{"compound": "Ni substituting for Cu at the (211) twin boundary in θ-CuAl2", "system": "1.36 solute atoms per nm²", "method": "r²SCAN", "remark": "not checked against measurements; may include another fault beside the boundary", "segregation energy from the same sort of site in bulk CuAl2 (negative if bound) (most stable site) [eV]": -0.18}